DFT results

ScTi2Co3 (space group P4/mmm, no. 123) by PBEsol -> bulk modulus 141 GPa
Ti3FeAs2 (space group P21/m) by r2SCAN -> bulk modulus 148 GPa
BaSn3 (space group I4/mmm, no. 139) by r2SCAN -> bulk modulus 38 GPa
CuGaSeS (space group Cc) by r2SCAN -> bulk modulus 77 GPa
Zr5H8 (space group I4/m, no. 87) by PBEsol -> bulk modulus 137 GPa
DyCr2Si2C (space group P4/mmm, no. 123) by PBEsol -> bulk modulus 176 GPa
tetragonal spinel CuRh2O4 by r2SCAN -> bulk modulus 176 GPa
Fe4Al3Ge (space group Pmmm, no. 47) by r2SCAN -> bulk modulus 133 GPa
ScPd2Ga (space group Fm-3m) by r2SCAN+rVV10 -> bulk modulus 148 GPa
Ba4Bi2O (space group I4mm, no. 107) by r2SCAN+rVV10 -> bulk modulus 34 GPa
RhCu7 (space group Fm-3m, no. 225) by r2SCAN -> bulk modulus 176 GPa
Ga2GeO5 (space group Cmcm, no. 63) by r2SCAN -> bulk modulus 208 GPa